Simulation summary

According to DD-PBE0, O-site F in amorphous In-Zn mixed oxide ([In]:[Zn] = 2:1) (O site originally coordinated by two Zn (1.89, 1.98 Å) and two In (2.15, 2.18 Å), Fermi level at the CBM, relative to ½F₂ and ½O₂) (remark: a learned potential made the glass; not checked against measurements; one site in one model; includes a lasting rearrangement of the glass) has an energy of formation for charge state +1 of -1.23 eV. According to r²SCAN+rVV10//rev-vdW-DF2, Al(CH₃)₂ on Al/Rh-terminated RhAl(110) at an initial Al adatom coverage of 15.8 × 10¹⁴ cm⁻² (surface cell area 1.01 nm²) (remark: the same calculation in rev-vdW-DF2 missed its lab check on clean surfaces) has a formation energy w.r.t. Al(s) + CH₄(g) + H₂(g) of 0.70 eV and a ΔE_ads relative to the clean surface (positive = weaker adsorption) of 0.92 eV. According to RPBE//rev-vdW-DF2, AlH(CH3) adsorbed on Al/Ni-terminated NiAl(110) precovered with 2.4 dmap per nm² (1.64 nm² cell, dmap: 1-dimethylamino-2-propoxide) (remark: the same calculation in rev-vdW-DF2 missed its lab check on clean surfaces; the layer has a lower arrangement that the search missed) has a ΔE_form with Al(s) and CH₄(g) as reference states of -0.63 eV. At the HSE06 level, interstitial H near the interface of HfO2/SiO2 on Si(001) (2.0 Å into the amorphous HfO2 from interface 3, the second interface of SiO2 with HfO2, bonded to 1 O at charge +1, bonded to 2 Hf at charge -1, Fermi level at the VBM of Si, against H2 molecules) (remark: one site in one model; not checked against measurements) shows a formation energy for a defect charge of +1 of -0.04 eV. According to r²SCAN+rVV10//rev-vdW-DF2, NiCl on Ni/Si-terminated NiSi(111) with 2.6 preadsorbed H atoms/nm² (surface cell area 1.16 nm²) (remark: the same calculation in rev-vdW-DF2 missed its lab check on clean surfaces; the layer rearranges into a higher form than its reference, and a lower one may exist) has a formation energy w.r.t. Ni(s) + HCl(g) + H₂(g) of -1.72 eV and a ΔE_ads relative to the clean surface (positive = weaker adsorption) of 0.34 eV. At the RPBE//rev-vdW-DF2 level, CH3O adsorbed on Ru(10-15) precovered with 5.9 C2H5 per nm² (1.35 nm² cell) (remark: the same calculation in rev-vdW-DF2 missed its lab check on clean surfaces; the layer rearranges into a higher form than its reference, and a lower one may exist; the layer has a lower arrangement that the search missed; the search may have missed a lower arrangement of the layer) shows an E_f [CH₄(g)/H₂O(g)/H₂(g) reference] of 2.29 eV and a ΔE_ads relative to the clean surface (positive = weaker adsorption) of 1.63 eV. According to RPBE//rev-vdW-DF2, Ta(CO)₂ on N-terminated ε-TaN(101̄1) (remark: the same calculation in rev-vdW-DF2 missed its lab check) has an E_f (vs. Ta(s), CH₄(g), H₂O(g), H₂(g)) of 2.71 eV. According to optB88-vdW//rev-vdW-DF2, CH₃C(C)CH₃* on Al-terminated D0₂₃ (tI16) ZrAl₃(110) (remark: the same calculation in rev-vdW-DF2 missed its lab check) has a formation energy referenced to gas-phase CH₄ and H₂ of 3.22 eV.